transition-state theory on ωB97M-V//r2SCAN+rVV10 run on amorphous SiO2 with 4.1×10¹⁴ OH/cm², reaction O-[C5H15N2Si]* + HfCl4 → O-HfCl3* + [C5H15N2Si]Cl at a full inhibitor layer of tris(dimethylamino)(methyl)silane (bound by SiMe(NMe2)3 + H* → SiC5H15N2* + C2H7N; 1.4 per nm²), 1.45 nm² supercell, gas pressure 10 Pa (remark: not checked against measurements; an unconfirmed saddle; one patch of a glass that a learned potential made; other bonds change too; the slab has a lower form; with estimated vibrations) finished: log₁₀ of the net reaction rate per surface site (s⁻¹) at 150 °C, side reactions ignored = -5.9, log₁₀ of the net reaction rate per surface site (s⁻¹) at 250 °C, side reactions ignored = -4.8, log₁₀ of the net reaction rate per surface site (s⁻¹) at 350 °C, side reactions ignored = -4.1
r²SCAN run on wurtzite BeO (space group P63mc), C on Be's site finished: nearest-neighbor C-O distance (charge state +2) = 1.42 Å, displacement of C from the lattice site in charge state +2 = 0.00 Å, nearest-neighbor C-O distance (charge state 0) = 1.47 Å, displacement of C from the lattice site in charge state 0 = 0.90 Å, nearest-neighbor C-O distance (charge state -2) = 1.28 Å, displacement of C from the lattice site in charge state -2 = 1.71 Å
PBE0-D3(BJ)/SMD//B3LYP-D4 with 12 explicit outer waters run on aqueous-phase addition reaction [MoO4]²⁻ + C2H6O2 → [MoO3(C2H4O2)(H2O)]²⁻, ligand, in any protonation state: ethylene glycol (remark: not checked against measurements, and ωB97M-V/SMD's mean absolute error on binding constants is 1.8 log units) finished: log K at 25 °C = -7.1
harmonic transition-state theory on RPBE//rev-vdW-DF2 run on elementary step SiI4* + * → SiI3* + I* on C54-TiSi2(111) with Si termination (remark: the saddle is mainly another motion than the bond's breaking) finished: 300 °C reverse rate constant per site at unit coverages, log10(k/s⁻¹) = 1.6, log10 γ at 300 °C, γ = reaction probability per gas-surface collision = -9.7
a mean-field microkinetic model on r2SCAN+rVV10//rev-vdW-DF2 (worse than guessing on published processes) run on Rh-on-Rh(111) thermal ALD with the Rh(C2H4)2(acac) half-cycle followed by the (CH3)3CNH2 half-cycle, doses: 10 Pa for 2 s then 100 Pa for 10 s, with 5 s purges, acac: acetylacetonate (remark: this model missed its lab check; the model has no sink for the precursor's carbon, so any that stays limits growth; the slab's lower magnetic state isn't used; no growth of Rh, with solid C favoured; that may be false, as this functional puts deposition too far uphill) finished: net Rh GPC at 100 °C = 0.00 atoms/nm², net Rh GPC at 200 °C = 0.00 atoms/nm², net Rh GPC at 300 °C = 0.00 atoms/nm², net Rh GPC at 400 °C = 0.00 atoms/nm²
rev-vdW-DF2 run on loss of one Cl atom from adsorbed SiCl3N(CH3)2 to the Ni/Si-terminated NiSi(111) surface, leaving SiCl2N(CH3)2* and Cl* (remark: not checked against measurements) finished: reaction energy at infinite separation of the adsorbed species = -1.77 eV
rev-vdW-DF2//r2SCAN+rVV10 run on bare Si(100) slab with buckled Si–Si dimers in p(2×2) periodicity, reaction SiH3Me → SiCH5* + H* (SiH3Me = methylsilane), lateral cell area: 1.18 nm² (remark: not checked against measurements) finished: E(adsorbed products) − E(separated reactants) = -1.70 eV
RPBE//rev-vdW-DF2 run on the reaction CHNH2* → CNH2* + H* on Si-terminated NiSi2(111) (remark: not checked against measurements) finished: reaction energy at infinite separation of the adsorbed species = 0.71 eV